## RbLiSnSb2 (space group I-4m2)
r²SCAN+rVV10 results
modulus of the lithium nuclear quadrupole coupling e²Qq/h: 0.091 MHz
highest-frequency Li NQR line: 0.045 MHz
Sn-site Vzz: 1.07 ×10²¹ V/m²
asymmetry parameter η of the Sn EFG tensor: 0.00
Sb-site Vzz: -43.1 ×10²¹ V/m²
asymmetry parameter η of the Sb EFG tensor: 0.39

## intermetallic Ru2TiAl (space group P4/mmm, #123)
r²SCAN results
remark: metallic, and in good metals electrons carry most of the heat
Pugh's ductility index (B/G): 2.17
longitudinal wave velocity: 6.62 km/s
speed of sound (transverse waves): 3.54 km/s
average sound speed v_avg: 3.95 km/s
T_Debye: 490 K
minimum phonon thermal conductivity: 1.3 W/(m K)

## VNiAl2 (space group P4/mmm)
r²SCAN results
wavelength of the dip in R(λ): 420 nm
dip reflectivity R_dip: 50 %

## Na3In3VCl8 (sodium indium vanadium chloride) (space group R-3m, #166)
r²SCAN+U+rVV10 results
electron effective mass mn* (density of states): 0.54 mₑ
300 K effective density of conduction-band states NC: 1e+19 cm^-3
energy of the next same-spin conduction band above the lowest conduction band: 0.54 eV
E_CBM(opposite spin) − E_CBM: 0.01 eV
hole mass: 4.4 mₑ
hole DOS effective mass: 9.0 mₑ

## Tl2SrCrCl6 (space group P-1)
r²SCAN+U+rVV10 results
mean Tl Bader volume: 33.1 Å³
mean Sr Bader volume: 18.1 Å³
mean Cr Bader volume: 11.5 Å³
mean Cl Bader volume: 30.8 Å³

## intermetallic ScCoNiSn (space group F-43m, #216)
r²SCAN results
calculated energy gap: 0.00 eV

## La2ZnIn3 (space group Cm)
r²SCAN results
remark: metallic, and in good metals electrons carry most of the heat
κe at room temperature (Wiedemann–Franz, PBEsol): 5.2 W/(m K)
Pugh's ductility index (B/G): 1.54
longitudinal wave velocity: 3.93 km/s
speed of sound (transverse waves): 2.32 km/s
average sound speed v_avg: 2.57 km/s
T_Debye: 256 K
minimum phonon thermal conductivity: 0.53 W/(m K)

## Li3Mg2BrO6 (space group C2/m, #12)
r²SCAN results
r2SCAN gap without SOC: 2.78 eV

## SrPt2GaAl (space group I-4m2)
r²SCAN results
remark: metallic, and in good metals electrons carry most of the heat
κel at room temperature from the Wiedemann–Franz relation: 58 W/(m K)
Pugh's ductility index (B/G): 3.39
longitudinal wave velocity: 3.80 km/s
speed of sound (transverse waves): 1.75 km/s
average sound speed v_avg: 1.97 km/s
T_Debye: 217 K
minimum phonon thermal conductivity: 0.55 W/(m K)

## intermetallic Ba2IrPdAl4 (space group Amm2, #38)
r²SCAN results
modulus of elasticity in shear: 29.3 GPa
E: 75.4 GPa
transverse contraction ratio: 0.29
crystallographic density Dx: 5.80 g/cm3
K: 56.3 GPa
AU: 1.5

## indium monotelluride (InTe) (space group C2/m, #12)
r²SCAN+rVV10 results
hole DOS effective mass: 1.1 mₑ
effective valence band density of states (300 K): 2.7e+19 cm^-3
E(VB) − E(VB−1): 0.05 eV

## Ti5Sn2C3 (space group R-3m)
r²SCAN results
nearest-neighbour Ti–C distance: 2.10 angstrom
nearest-neighbour Ti–Sn distance: 2.95 angstrom

## Sr2Al3Ge (strontium aluminum germanide) (space group Pmm2, #25)
r²SCAN results
ρ × λ (worst axis): 35.4 ×10⁻¹⁶ Ω m²

## KPbBiBr6 (space group P-31c)
r²SCAN+rVV10 results
mean K Bader volume: 22.3 Å³
mean Pb Bader volume: 25.4 Å³
mean Bi Bader volume: 22.0 Å³
mean Br Bader volume: 42.9 Å³

## Ni4O(PO4)2 (space group P21/c, #14)
r²SCAN+U results
Ni 3d PDOS per atom integrated over occupied states: 8.2
occupied Ni 3d band centre relative to the VBM: -2.87 eV
P 3p PDOS per atom integrated over occupied states: 1.0
occupied P 3p band centre relative to the VBM: -6.21 eV
O 2p PDOS per atom integrated over occupied states: 5.1
occupied O 2p band centre relative to the VBM: -3.83 eV

## KSn2MoF8 (potassium tin molybdenum fluoride) (space group P-1, #2)
r²SCAN+U results
conduction-band effective mass: 0.92 mₑ